Crystal, System, Functional, Remark, Quadrupole coupling C_Q of ¹⁷O [MHz]
non-crystalline InGaZnO4 formed by cooling at 3 kelvin per picosecond, "O atom (bonded to 2 In and 1 Ga; 2.80 Å from the defect) at an O vacancy (charge +2; the missing O was bonded to 1 In, 1 Ga and 1 Zn; nearest metals Zn at 2.2 Å, Ga at 2.5 Å, In at 2.7 Å, Ga at 3.2 Å and In at 3.4 Å)", HSE06 on r2SCAN geometries, such values missed their lab check; a learned potential made the glass, 4.41